DFT results

[HSE06] Si2N2O (Cmc21), Co migration by the interstitial mechanism, path: the lowest for long-range travel along one line, charge 0 (remark: a rival form or path lies close; the supercell may bias an open shell's anisotropy; not checked against measurements): lowest eigenvalue of the saddle-point elastic dipole tensor relative to the orientation-averaged ground state (positive for lattice expansion) = -1.5 eV, ΔP_2 (ΔP_1 ≤ ΔP_2 ≤ ΔP_3), principal values of the saddle-point elastic dipole minus the orientation-averaged ground-state dipole, positive = expansive = 1.5 eV, highest principal value of the activation elastic dipole tensor (saddle point minus orientation-averaged ground state, positive for expansion) = 3.7 eV
[r2SCAN] Cu2O (Pn-3m), Cl on O's site next to Cl on O's site, charge 0, atom: Cu with 1 O at 2.03 Å, 1 Cl at 2.22 Å and 4 Cu at 2.41 to 2.49 Å, part of the defect: Cu Bader charge q (ground state) = 0.40 e, defect-induced change in the Bader charge on copper = -0.15 e